Computed values

r²SCAN predicts that rhombohedral Ir3Bi2SeS (R3m, rhombohedral) has a compression modulus of 99 GPa.

r2SCAN+rVV10 predicts that triclinic Pb5Bi4Ge2Te13 (P-1, triclinic) has a mass density of 7.44 g/cm^3, an energy above the lowest-energy combination of other phases of 50 meV per atom and a cohesive energy Ec of 3.05 eV per atom.